amorphous phase of In-Ga-Zn-O with 2:1:2 cation stoichiometry, O atom (bonded to 1 In, 1 Ga and 1 Zn; 3.89 Å from the defect) at an O vacancy (charge 0; the missing O was bonded to 2 In and 2 Ga; nearest metals In at 1.9 Å, Ga at 2.1 Å, Ga at 2.2 Å, In at 2.4 Å and Zn at 2.9 Å) | HSE06 on r²SCAN geometries (remark: such values missed their lab check; a learned potential made the glass; it may ionize in a larger cell) | electric quadrupole coupling constant C_Q of the O-17 nucleus 5.99 MHz
amorphous In-Ga mixed oxide with a molar In-to-Ga ratio of 1:1, O atom (bonded to 3 Ga at 1.85 to 2.05 Å), quenched structure 7, no defects | LAK on r²SCAN geometries (remark: such values missed their lab check; a learned potential made the glass) | electric quadrupole coupling constant C_Q of the O-17 nucleus 4.87 MHz
amorphous In-Ga-Zn oxide (In:Ga:Zn = 1:1:2), O atom (bonded to 1 In, 2 Ga and 1 Zn; 3.22 Å from the defect) at interstitial H (charge +1; as a hydroxyl; nearest metals Zn at 2.4 Å, In at 2.6 Å, In at 2.7 Å, Zn at 2.9 Å and Zn at 3.0 Å) | r²SCAN (remark: such values missed their lab check; a learned potential made the glass) | electric quadrupole coupling constant C_Q of the O-17 nucleus 2.97 MHz | η (EFG) 0.60
amorphous In-Ga mixed oxide with a molar In-to-Ga ratio of 1:5, O atom (bonded to 3 Ga; 3.91 Å from the defect) at an O vacancy (charge +2; the missing O was bonded to 3 Ga; nearest metals Ga at 1.8 Å, Ga at 2.3 Å, Ga at 2.4 Å, Ga at 2.5 Å and In at 3.5 Å) | LAK on r²SCAN geometries (remark: such values missed their lab check; a learned potential made the glass; the sign means little, as η is near 1) | electric quadrupole coupling constant C_Q of the O-17 nucleus 4.30 MHz